DFT results

| formula | case | functional | remark | initial-state In 1s binding-energy shift (relative to its element's mean in the defect-free film) [eV] | initial-state In 1s binding-energy shift (relative to the same atom without the defect) [eV] |
|---|---|---|---|---|---|
| amorphous In-Ga-Zn-O (In:Ga:Zn = 1:1:2) | In atom (bonded to 5 O; 3.82 Å from the defect) at interstitial H (charge +1; as a hydroxyl; nearest metals Ga at 2.3 Å, Zn at 2.4 Å, Ga at 2.7 Å, Zn at 2.9 Å and Ga at 3.6 Å) | DFT (r2SCAN) | not checked against measurements; a learned potential made the glass; without the cell's charged background, about 0.2 eV higher per unit of positive charge; with the core hole its sign may differ | 0.14 | 0.10 |